Calculated properties

| Compound | Symmetry | Method | Remark | Result |
|---|---|---|---|---|
| Rb4HClBr2 | P2/m | r2SCAN+rVV10 | doubtful | mean electron effective mass 0.93 electron masses |
| orthorhombic NaAgTe | Cmme | DFT (r2SCAN) | doubtful: it relaxed to a cell whose proportions differ from the given one's by over 8% | lowest optical phonon at the zone centre (negative if imaginary) 39.88 cm⁻¹ |